DFT results

compound, space group, case, theory, Os nearest-neighbour distance in bulk [Å], "q_Löwdin(Os), bulk [e]"
Mo, "Im-3m, #229", "Os solute substituting for Mo at the 71° mixed dislocation with Burgers vector 1/2⟨111⟩, Burgers vector b = 1/2⟨111⟩, ξ = ⟨111⟩, glide on (110), linear defect density of 1 per 8.1 Å", PBEsol, 2.71, 0.21